{"compound": "IrAu3", "space_group": "#139", "method": "r2SCAN", "near-Fermi-level density of states (DOS, window half-width ≈ 0.2 eV) [states/eV per atom]": 1.017, "average vF [10⁵ m/s]": 2.715, "ħω_p (directional average) [eV]": 4.212, "ħω_p,ab [eV]": 4.446, "intraband plasma frequency ωp (E ∥ c) [eV]": 3.699, "product of resistivity and electron mean free path, averaged over directions [10⁻¹⁶ Ω m²]": 11.80}
{"compound": "SrCdO2", "space_group": "P4/mmm", "method": "r2SCAN", "near-Fermi-level density of states (DOS, window half-width ≈ 0.2 eV) [states/eV per atom]": 0.076}
{"compound": "Ti2PtNiAl2", "space_group": "#187", "method": "LAK", "near-Fermi-level density of states (DOS, window half-width ≈ 0.2 eV) [states/eV per atom]": 0.721}
{"compound": "Ta3Mo2Rh", "space_group": "#123", "method": "r2SCAN", "near-Fermi-level density of states (DOS, window half-width ≈ 0.2 eV) [states/eV per atom]": 0.613, "ħω_p (directional average) [eV]": 4.227, "ħω_p,ab [eV]": 4.543, "intraband plasma frequency ωp (E ∥ c) [eV]": 3.510, "product of resistivity and electron mean free path, averaged over directions [10⁻¹⁶ Ω m²]": 13.36, "bulk resistivity × MFP, basal plane [10⁻¹⁶ Ω m²]": 11.57}
{"compound": "Zr2Ta2C3Si", "space_group": "Imm2", "method": "BEEF-vdW", "near-Fermi-level density of states (DOS, window half-width ≈ 0.2 eV) [states/eV per atom]": 0.283}
{"compound": "CoCuAl2", "space_group": "#123", "system": "in the unit cell of TiCuAl2", "method": "OFR2", "near-Fermi-level density of states (DOS, window half-width ≈ 0.2 eV) [states/eV per atom]": 0.527, "average vF [10⁵ m/s]": 5.171, "spin polarization near the Fermi level [%]": -26.03, "maximum local spin moment [μB]": 0.727}
{"compound": "RuPdSi2", "space_group": "P4/mmm", "method": "SG4", "near-Fermi-level density of states (DOS, window half-width ≈ 0.2 eV) [states/eV per atom]": 0.424, "average vF [10⁵ m/s]": 5.324, "ħω_p (directional average) [eV]": 5.622, "ħω_p,ab [eV]": 5.648, "intraband plasma frequency ωp (E ∥ c) [eV]": 5.569, "product of resistivity and electron mean free path, averaged over directions [10⁻¹⁶ Ω m²]": 11.28}
{"compound": "TiZrWN3", "space_group": "#174", "method": "MS-B86bl", "near-Fermi-level density of states (DOS, window half-width ≈ 0.2 eV) [states/eV per atom]": 0.519}
{"compound": "Mo2MnS2Se4", "space_group": "#156", "method": "rVV10", "remark": "not the ground state; doubtful: two programs disagree under rVV10", "near-Fermi-level density of states (DOS, window half-width ≈ 0.2 eV) [states/eV per atom]": 0.349, "spin polarization near the Fermi level [%]": 39.39, "maximum local spin moment [μB]": 1.567}
{"compound": "Ba2LaZrO6", "space_group": "#12", "method": "optB86b-vdW", "near-Fermi-level density of states (DOS, window half-width ≈ 0.2 eV) [states/eV per atom]": 1.077}
{"compound": "In4AsP3", "space_group": "#221", "system": "+1% strain applied along the [110] axis", "method": "LDA", "near-Fermi-level density of states (DOS, window half-width ≈ 0.2 eV) [states/eV per atom]": 0.588}
{"compound": "Ta2CrIr", "space_group": "#123", "system": "under biaxial strain of -1.2% in the (001) plane", "method": "HSE06", "near-Fermi-level density of states (DOS, window half-width ≈ 0.2 eV) [states/eV per atom]": 0.465, "average vF [10⁵ m/s]": 4.288}
{"compound": "TaNiRhZn", "space_group": "#119", "method": "PBEsol", "near-Fermi-level density of states (DOS, window half-width ≈ 0.2 eV) [states/eV per atom]": 0.537, "average vF [10⁵ m/s]": 1.758, "isotropic shear modulus μ (Hill approximation) [GPa]": 67.43, "isotropic Young's modulus in the Voigt–Reuss–Hill (VRH) scheme [GPa]": 184.0, "elastic stiffness c11 [GPa]": 252.5, "elastic stiffness c12 [GPa]": 220.6}
{"compound": "Ba2N2Cl", "space_group": "#15", "method": "r2SCAN", "near-Fermi-level density of states (DOS, window half-width ≈ 0.2 eV) [states/eV per atom]": 0.446}
{"compound": "CoPt8", "space_group": "#139", "system": "at a pressure of 5 GPa", "method": "HSE06", "near-Fermi-level density of states (DOS, window half-width ≈ 0.2 eV) [states/eV per atom]": 0.597, "spin polarization near the Fermi level [%]": -0.15, "maximum local spin moment [μB]": 2.505}
{"compound": "Ba2PtCuN", "space_group": "P4/mmm", "method": "LDA", "near-Fermi-level density of states (DOS, window half-width ≈ 0.2 eV) [states/eV per atom]": 0.396}
{"compound": "MgZrPdZn", "space_group": "#216", "method": "OFR2", "near-Fermi-level density of states (DOS, window half-width ≈ 0.2 eV) [states/eV per atom]": 0.495, "average vF [10⁵ m/s]": 4.007}
{"compound": "SrCo3Ga2", "space_group": "#191", "system": "in the unit cell of SrIr3Ga2", "method": "PBEsol", "near-Fermi-level density of states (DOS, window half-width ≈ 0.2 eV) [states/eV per atom]": 1.450, "spin polarization near the Fermi level [%]": -68.99, "maximum local spin moment [μB]": 0.991}
{"compound": "Ru3CuSi2", "space_group": "P4/mmm", "method": "r2SCAN-L", "near-Fermi-level density of states (DOS, window half-width ≈ 0.2 eV) [states/eV per atom]": 0.777}
{"compound": "YCo3B2", "space_group": "#191", "method": "PBEsol", "near-Fermi-level density of states (DOS, window half-width ≈ 0.2 eV) [states/eV per atom]": 0.566, "ħω_p (directional average) [eV]": 4.473, "ħω_p,ab [eV]": 2.382, "intraband plasma frequency ωp (E ∥ c) [eV]": 6.977, "product of resistivity and electron mean free path, averaged over directions [10⁻¹⁶ Ω m²]": 10.75, "bulk resistivity × MFP, basal plane [10⁻¹⁶ Ω m²]": 31.21}
{"compound": "TiPtIn", "space_group": "P63/mmc", "method": "PBEsol", "near-Fermi-level density of states (DOS, window half-width ≈ 0.2 eV) [states/eV per atom]": 0.667, "ħω_p (directional average) [eV]": 4.905, "ħω_p,ab [eV]": 3.233, "intraband plasma frequency ωp (E ∥ c) [eV]": 7.161, "product of resistivity and electron mean free path, averaged over directions [10⁻¹⁶ Ω m²]": 10.51, "bulk resistivity × MFP, basal plane [10⁻¹⁶ Ω m²]": 22.22}
{"compound": "Cd5Se3Te2", "space_group": "Immm", "method": "PBEsol", "near-Fermi-level density of states (DOS, window half-width ≈ 0.2 eV) [states/eV per atom]": 0.268}
{"compound": "ScZrRhCu", "space_group": "#216", "system": "under biaxial strain of +2.25% in the (001) plane", "method": "LDA (VWN)", "near-Fermi-level density of states (DOS, window half-width ≈ 0.2 eV) [states/eV per atom]": 0.785, "average vF [10⁵ m/s]": 3.733}
{"compound": "InGe", "space_group": "P4/mmm", "method": "AM05", "near-Fermi-level density of states (DOS, window half-width ≈ 0.2 eV) [states/eV per atom]": 0.477, "average vF [10⁵ m/s]": 12.45}
{"compound": "Y3AgZn2", "space_group": "#164", "method": "HSE06", "near-Fermi-level density of states (DOS, window half-width ≈ 0.2 eV) [states/eV per atom]": 0.655}
{"compound": "RuTaCN", "space_group": "Amm2", "method": "HSE06", "near-Fermi-level density of states (DOS, window half-width ≈ 0.2 eV) [states/eV per atom]": 0.370}
{"compound": "BiIn2SbTe6", "space_group": "#8", "system": "[100], [010] shear strain component = +6.75%", "method": "r2SCAN+D3(BJ)+SOC", "remark": "doubtful: the k-mesh, or the interpolation on it, may be too coarse", "near-Fermi-level density of states (DOS, window half-width ≈ 0.2 eV) [states/eV per atom]": 0.084}
{"compound": "Nb5Ni", "space_group": "#65", "system": "at a pressure of 20 GPa", "method": "LDA", "near-Fermi-level density of states (DOS, window half-width ≈ 0.2 eV) [states/eV per atom]": 0.908}
{"compound": "ZrNbV4", "space_group": "#216", "system": "in the unit cell of TaNbV4", "method": "rev-vdW-DF2", "near-Fermi-level density of states (DOS, window half-width ≈ 0.2 eV) [states/eV per atom]": 1.536}
{"compound": "Nb3S3SeTe2", "space_group": "#8", "method": "HSE06+D3(BJ)", "near-Fermi-level density of states (DOS, window half-width ≈ 0.2 eV) [states/eV per atom]": 0.648}
{"compound": "Ti4CN3", "space_group": "#166", "method": "HSE06", "near-Fermi-level density of states (DOS, window half-width ≈ 0.2 eV) [states/eV per atom]": 0.284}
{"compound": "Ca2Cu", "space_group": "#139", "method": "r2SCAN", "remark": "doubtful", "near-Fermi-level density of states (DOS, window half-width ≈ 0.2 eV) [states/eV per atom]": 0.845}